formula & case & theory & remark & result \\
\hline
an O vacancy near the interface of SiO2 on Si0.5Ge0.5(001) strained to Si & 2.1 Å into the amorphous SiO2 from interface 2, at a site bonded to 2 Si & HISS & one site in one model; one charge is only metastable; the defect moves or rebonds away from this site; the same calculation in HSE06 missed its lab check & Fermi level position above the Si0.5Ge0.5 VBM where the stable charge state changes between +2 and +1 -0.56 eV; Fermi level position above the Si0.5Ge0.5 VBM where the stable charge state changes between +2 and 0 -0.95 eV; Fermi level position above the Si0.5Ge0.5 VBM where the stable charge state changes between +1 and 0 -1.34 eV \\
interstitial H near the strained-Si0.5Ge0.5/Si(001) interface (pseudomorphic) & 0.0 Å into the Si from interface 1, bonded to 1 Ge + 1 Si at charge +1, bonded to 1 Si at charge -1 & DFT-HSE06 & one site in one model; one charge is only metastable; this method missed its lab check & Fermi level position above the Si0.5Ge0.5 VBM where the stable charge state changes between 0 and -1 -0.02 eV; trap level (0/-1) below EC of Si0.5Ge0.5 0.76 eV; (0/-1) charge transition level above the Si VBM 0.49 eV; (0/-1) charge transition level below the CBM of Si 0.64 eV \\